CoPdNi2 (I-4m2), (100) surface, 8.9 Å film by HISS (remark: doubtful: it includes the strain energy of another functional's geometry) => surface energy 1.0 J/m²
Ag5ScY4 (101) (P4/mmm, no. 123), thickness t = 10.3 Å by r2SCAN => surface energy 1.4 J/m²
Ta2W4Mo (Cm), (010) surface, 6.7 Å film by EAM (force field) => surface energy 2.4 J/m²
SnZn2As3 (010) (Cc, no. 9), thickness t = 6.1 Å by r2SCAN => surface energy 0.8 J/m²
CmO2 (311) (Fm-3m, no. 225), thickness t = 9.7 Å by HSE06 (remark: doubtful: it includes the strain energy of another functional's geometry) => surface energy 1.2 J/m²
Cu5GaAl2 (I4/mmm), (100) surface, 4.2 Å film by PBEsol => surface energy 1.2 J/m²
Nb2TaTiN4 (110) (P4mm, no. 99), thickness t = 10.8 Å by r²SCAN+D3(BJ)-ATM => surface energy 1.7 J/m²
WTa4C5 (100) (C2/m, no. 12), thickness t = 4.5 Å by vdW-DF-cx (remark: doubtful: it includes the strain energy of another functional's geometry) => surface energy 3.9 J/m²
CuAu4 (110) (I4/mmm, no. 139), thickness t = 8.1 Å by EAM (force field) => surface energy 1.3 J/m²; vs observed: Cu0.2Au0.8 (alloy): mean surface energy 1.14 J/m² (1123 K)
Cs2TiBr5I (I4mm), (100) surface, 11.5 Å film by r2SCAN => surface energy 0.1 J/m²
AlLa6Sb2 (10-10) (P-62m, no. 189), thickness t = 14.7 Å by r2SCAN => surface energy 0.8 J/m²
Ga2CuPd3 (110) (P4/mmm, no. 123), thickness t = 6.6 Å by MACE-MPA-0 (machine-learned potential) => surface energy 0.9 J/m²